First-principles data

Q: What does rev-vdW-DF2 give for decomposition of adsorbed CHNC to adsorbed CH and adsorbed CN on the Mo(111) surface?
A: The length of the breaking N-C bond in the transition state is 1.79 angstrom, the ν‡ (magnitude of the imaginary frequency, fixed slab) is 457 cm^-1, the Q<sub>ads</sub>^TS (Bader, net) is -2.04 e and the zero-point energy contribution to the forward activation barrier is -0.07 eV.

Task: estimate the B3LYP-D4/C-PCM result for the second intermediate in the aqueous cleavage of the Hf-O bond of Hf(OH)3-OZr(OH)3 (a cluster model of doped or mixed HfO2) by HF2⁻ (3 further explicit waters, etchant at 1 mol/L, a path on which the metal first binds the new group; at this point: with the bond whole and a new group other than water on the metal).
Answer: length of the Hf–O bond to the leaving group 2.026 angstrom